{"compound": "TiOs3Si2", "space_group": "P-3m1", "system": "(0001) surface", "method": "r2SCAN", "E_surf [J/m^2]": 2.44}
{"compound": "Sc2NiGa (110) surface", "space_group": "Fm-3m, No. 225", "method": "r2SCAN", "E_surf [J/m^2]": 1.27}